{"compound": "SnRhZrLi", "space_group": "No. 216", "method": "HISS+SOC", "calculated minimum direct band gap [eV]": 2.337}